[DD-RSH-CAM] In2SSe5Y2 (Cm), -3% uniaxial deformation along [001]: calculated smallest direct gap = 1.480 eV